{"compound": "(21-31)-oriented hexagonal ScIr₃B₂ surface", "space_group": "P6/mmm, hexagonal", "method": "DFT-r2SCAN", "surface energy [J/m²]": 2.0}
{"compound": "(001)-oriented tetragonal HfSeI surface", "space_group": "P4₂/mmc, tetragonal", "method": "r²SCAN+rVV10", "surface energy [J/m²]": 0.3}
{"compound": "(010)-oriented orthorhombic ordered Bi₂Se₁.₅S₁.₅ surface", "space_group": "Pmc2₁, orthorhombic", "method": "r²SCAN+rVV10", "surface energy [J/m²]": 0.5}
{"compound": "PdSe", "space_group": "P42/m", "system": "(110) surface", "method": "r²SCAN+rVV10", "surface energy [J/m²]": 0.9}
{"compound": "(101)-oriented monoclinic Cd₄GeSe₆ surface", "space_group": "Cc, monoclinic", "method": "r²SCAN+rVV10", "surface energy [J/m²]": 0.5}
{"compound": "(013)-oriented orthorhombic TbTeI surface", "space_group": "Pmmn, orthorhombic", "method": "r²SCAN+rVV10", "surface energy [J/m²]": 0.2}
{"compound": "(210)-oriented cubic LiScCuAl surface", "space_group": "F-43m, cubic", "method": "DFT-r2SCAN", "surface energy [J/m²]": 1.5}
{"compound": "(11-20)-oriented trigonal LuMgCuAs₂ surface", "space_group": "P3m1, trigonal", "method": "DFT-r2SCAN", "surface energy [J/m²]": 1.0}
{"compound": "(101)-oriented tetragonal Ag₂CuAsSe₄ surface", "space_group": "I-4, tetragonal", "method": "DFT-r2SCAN", "surface energy [J/m²]": 0.3}
{"compound": "(111)-oriented tetragonal Ta₂ZnGa₂Al₃ surface", "space_group": "P-4m2, tetragonal", "method": "DFT-r2SCAN", "surface energy [J/m²]": 1.9}
{"compound": "(110)-oriented tetragonal Tl₂MnCl₄ surface", "space_group": "I4/mmm, tetragonal", "method": "r²SCAN+rVV10", "remark": "may be polar", "surface energy [J/m²]": 0.6}
{"compound": "(100)-oriented monoclinic Sr₃GaAlP₄ surface", "space_group": "C2, monoclinic", "method": "r²SCAN+rVV10", "surface energy [J/m²]": 0.8}
{"compound": "orthorhombic Sr(OH)I (strontium hydroxide iodide)", "space_group": "Pnma, orthorhombic", "system": "(001)-oriented surface", "method": "DFT-r2SCAN", "surface energy [J/m²]": 0.2}
{"compound": "tetragonal HfTa₄C₅ (tetratantalum hafnium pentacarbide)", "space_group": "I4/m, tetragonal", "system": "(001)-oriented surface", "method": "DFT-r2SCAN", "surface energy [J/m²]": 1.8}
{"compound": "(11-1)-oriented monoclinic CaPb₇Ti₁₂O₃₂ surface", "space_group": "Cm, monoclinic", "method": "r²SCAN+rVV10", "surface energy [J/m²]": 0.8}
{"compound": "Y3Mg2Os", "space_group": "Cmmm", "system": "(100) surface", "method": "DFT-r2SCAN", "surface energy [J/m²]": 1.1}